With r²SCAN, we obtain for palladium substituting for iridium in NbIr (P4/mmm, #123) (on 1 of 16 sublattice sites) a density of states within about 0.4 eV of the Fermi level of 0.746 states/eV per atom.